| formula | symmetry | case | functional | remark | defect formation enthalpy ΔHf [eV] |
|---|---|---|---|---|---|
| orthorhombic Zn3STe2 | #21 | neutral tellurium-on-zinc antisite defect (Te_{Zn}) (next to 2 S and 2 Te), 24-site supercell, all Δμ = 0 relative to the elemental phases | r2SCAN+rVV10 | - | 2.37 |
| monoclinic ordered Hg0.125Zn0.875Se | #6 | neutral zinc vacancy (V_{Zn}) (site 7 of 7), 32-site supercell, all Δμ = 0 relative to the elemental phases | PET-MAD-S 1.6 (machine-learned potential) | - | 3.43 |
| HfZrGa6 | P4/mmm | neutral Ga vacancy (next to 8 Ga and 4 Hf), 32-atom cell, from the pure elements | r2SCAN+SOC | doubtful: it includes the strain energy of another functional's geometry | 0.06 |
| monoclinic Mg3Y2Si3N8 | #6 | neutral hydrogen interstitial (H_{i}), 32-site supercell, all Δμ = 0 relative to the elemental phases | PET-OMat-S (machine-learned potential) | - | -0.35 |